NaSeO2F [P21/m]
functional: DFT-r2SCAN
mean distance from the Na site to its 7 nearest neighbours: 2.484 Å